DFT results

As2Se3 (space group C2/m), interstitial titanium atom by HSE06 (remark: this charge state isn't settled) → Ti–Se nearest-neighbour bond length for charge -2 2.33 Å
W-substitutional Ti in freestanding ML 2H-WSe2 by HSE06 (remark: such sites, shapes and spins missed their lab check) → d(Ti–Se) to the nearest neighbour at q = +1 2.54 Å, Bader net charge on titanium in charge state +1 1.61 e, d(Ti–Se) to the nearest neighbour at q = 0 2.52 Å, Bader net charge on titanium in charge state 0 1.60 e, total spin magnetisation (q = -1) 1 Bohr magnetons, d(Ti–Se) to the nearest neighbour at q = -1 2.49 Å